formula, symmetry, case, functional, remark, result
full-Heusler Co2TiGe, -, (331) surface plane, DFT-r2SCAN, -, surface energy 2.4 J/m2
NdNi2Cd20, "Fd-3m, No. 227", -, DFT-r2SCAN, -, bulk modulus 71 GPa
Y5ScN6, "C2/m, No. 12", -, DFT-r2SCAN, -, density 5.62 g/cm³; energy above competing phases 35 meV/atom; cohesive energy 6.41 eV/atom
Co2RhS4, "Imma, No. 74", (010) surface plane, DFT-r2SCAN, may be polar, surface energy 1.1 J/m2
CH4O2N2, "P212121, No. 19", -, r2SCAN+D4, -, shear modulus 12 GPa; Young's modulus 31 GPa
Ca2NiGa3, "Cm, No. 8", -, DFT-r2SCAN, -, formation energy -0.5 eV/atom
Ga2Al4O8(O2), Pnnm, -, DFT-HSE06, -, theoretical least direct gap 5.72 eV
CaTcO3, Pnma, -, DFT-r2SCAN, -, magnetic moment 0.0 μB/atom
Ho3Fe2Ge4, "C2/m, No. 12", -, PBEsol+DMFT at 600 K with a fixed double counting, 4f levels left out; 4f moments left out, "magnetic ions' share of the states at the poorer edge of the gap by DMFT, taken as 0 if there is no gap or a wide band sets it 0.00 %; mean lasting moment of the Fe atoms by DMFT 0.79 μB"
HfZr2C3, "P-3m1, No. 164", -, OFR2, -, density 8.59 g/cm³; states at Fermi level 0.14 per eV per atom
NaAl(SO4)2, "C2/m, No. 12", -, diffusion Monte Carlo on cohesion (with LDA's fixed nodes), -, cohesive energy by diffusion Monte Carlo 4.71 eV per atom
CaMg2P2, P-3m1, -, r2SCAN+rVV10, -, density 2.34 g/cm³; energy above competing phases -113 meV/atom; cohesive energy 3.73 eV/atom
BaAuO2, C2/m, -, DFT-HSE06, -, magnetic moment 0.0 μB/atom
K2Ag2SnSe4, "P2/c, No. 13", -, r2SCAN+rVV10, -, magnetic moment 0.0 μB/atom
UV2O6, "P-31m, No. 162", -, DFT-r2SCAN, -, volume 11 Å³/atom
RaBa3N2F2, "Cm, No. 8", -, DFT-r2SCAN, -, density 6.21 g/cm³; energy above competing phases 10 meV/atom; cohesive energy 4.27 eV/atom
Ti4Os3Be, "Im-3m, No. 229", (110) surface plane, DFT-r2SCAN, -, surface energy 2.9 J/m2
Ni2Ge3O8, "C2/m, No. 12", -, r2SCAN+U, -, volume 10 Å³/atom
Ti4GaC3 MAX phase, -, -, DFT-r2SCAN, -, bulk modulus 187 GPa
CuMg9O10, "C2/m, No. 12", -, r2SCAN+U, -, formation energy -2.8 eV/atom
LaFe2Al2B, "P4/mmm, No. 123", -, DFT-r2SCAN, -, bulk modulus 98 GPa
B3 AlSb, -, (211) surface plane, DFT-r2SCAN, may be polar, surface energy 0.9 J/m2
Ba2NdRuO6, "C2/m, No. 12", (11-1) surface plane, DFT-r2SCAN, -, surface energy 1.0 J/m2
SrMg2Sb2, "P-3m1, No. 164", (10-11) surface plane, DFT-r2SCAN, -, surface energy 0.4 J/m2